Simulation summary

Task: estimate the PBEsol on HSE06 geometries result for F_{O}-P_{Si} in quartz (SiO2) (P3_221) (charge -1, spin 1/2, about C1 symmetry, nucleus: O with 2 Si at 1.60 to 1.67 Å, 3.69 Å from the atom with the most spin) (remark: this charge is never the stable one).
Answer: Fermi contact hyperfine coupling a_iso of ¹⁷O -24.6 MHz, ¹⁷O anisotropic hfi parameter (A∥ − a)/2 -5.01 MHz, ¹⁷O quadrupole coupling constant -4.59 MHz and spin-up minus spin-down electron count in the atom's Voronoi cell 0.037 electrons

Q: What does HSE06 give for a W_{Ga} center in InGaZnO4 (P2/m) (with its cations ordered, in its lowest form at each charge) (remark: not checked against measurements)?
A: The relaxation volume in charge state +2 with the Fermi level at the valence band maximum is 11.5 Å³ and the relaxation volume (charge state +2, electron reservoir at the CBM) is 18.9 Å³.

Q: What does r2SCAN ΔSCF on r2SCAN+rVV10 geometries give for a Hf atom (in C2H7HfNO; bonded to O and N, and to 3 O of the surface) of the adsorbed product of the step (O)2Hf(NMe2)2* + H2O → (O)2Hf(NMe2)(OH)* + HNMe2 (earlier: Hf(NMe2)4 binds at O-H and loses NMe2 as HNMe2, then the grafted group loses NMe2 as HNMe2 to another O-H) on OH-terminated m-HfO2(-111) (terminal OH: 2.3 nm⁻², bridging OH: 2.3 nm⁻²) (coverage 0.76 per nm²) (remark: its lab check passed, but had no case like this; the product may have lower forms; less sure for a transition metal in a compound)?
A: The hafnium 4f7/2 core-electron binding energy shift (ΔCEBE) from the same level in the substrate is -0.38 eV, the Hf 4f7/2 initial-state shift vs. the substrate line is -0.68 eV and the final-state term of ΔEB(Hf 4f7/2) relative to the substrate peak is 0.30 eV.

Q: What does GGA-PBEsol give for an isolated Ru adatom on Ru(0001) with 0.25 ML of Mn substituted into the surface layer (remark: the same calculation in r2SCAN+rVV10 missed its lab check on metal adatoms; the added element's arrangement is assumed)?
A: The adatom binding energy relative to the free atom (negative = bound) is -6.397 eV.

Q: What does r2SCAN+rVV10 give for initially bare Mo(100), after adsorbing 20.2 Cl per nm² (0.79 nm² cell) (remark: a rebuilt layer, which a real surface needn't reach; from a provisional projection; r2SCAN+rVV10's magnetism here may be an artefact)?
A: The average back-bond ICOHP to Mo before surface modification (bonds that stay intact, surface Mo that receives 1 added Cl) is -2.03 eV and the ICOHP_avg,after of retained Mo–Mo back bonds for surface Mo coordinated by 1 added Cl is -2.22 eV.

Task: estimate the r²SCAN result for a symmetric [1-10] tilt grain boundary on the (112) plane of C11b MoSi2 containing Mg in place of Mo (1.22 solute atoms per nm²) (remark: not checked against measurements).
Answer: lowest segregation energy relative to the same kind of site in bulk MoSi2 (negative if bound) -1.42 eV

Q: What does r2SCAN+rVV10 give for the band of the twist of SiH2 bonded to two Si (one mode per cell) at the reacting site before the step Cl* + H* → HCl(g) (with one atom from each of two neighbouring top atoms that aren't dimerised (SiH-Cl and SiH-H); each site atom also has an outer H) on Si (001) (2×1 phase, H-capped elsewhere) (2.4 nm² cell) (remark: not checked against measurements; this method's intensities are noisy on Si and Ge, and weak ones by twofold or more)?
A: The infrared band strength per cell for out-of-plane polarisation is 0.4 km/mol.

Q: What does r2SCAN ΔSCF on HSE06 geometries give for a Si atom (bonded to 3 Si at 2.30 to 2.36 Å; 0.0 Å from the defect's centre; 1.8 Å into the Si from the interface) at a Si dangling bond (backed by three Si, a centre of the Pb family) (charge -1; 1.8 Å into the Si from the interface) in a stack of SiO2/Si(110) (model 2) (remark: atoms' shifts narrowly missed their lab check; one small model of the interface; the frozen core made Si's shifts 12% too large in test molecules)?
A: The Si 2p core-level binding-energy shift ΔEB from the average peak position inside the pristine silicon is -1.49 eV.

Q: What does r2SCAN+rVV10 give for the band of the bend of OH bonded to two Al and Hf (the higher in wavenumber of 2 such; 2 modes per cell) at the reacting site before the step O-HfCl3* + H2O → O-HfCl2(OH)* + HCl (earlier: HfCl4 binds at O-H and loses Cl as HCl) on hydroxylated α-Al2O3(0001), with 15.3 bridging OH per nm² (1.4 nm² cell) (remark: such values missed their lab check in r2SCAN+rVV10)?
A: The harmonic band position averaged over modes with intensities as weights is 1098 cm^-1 and the harmonic wavenumber ν̃ of the deuterated analogue (D instead of H) is 817 cm^-1.

Task: estimate the HSE06 at r2SCAN's lattice result for Ti_{Si}-H_{i} in beta-Si3N4 (charge -2, Cs symmetry).
Answer: mean H–Si distance over 2 neighbors of the defect H atom in a 84-site cell with one k-point 1.749 Å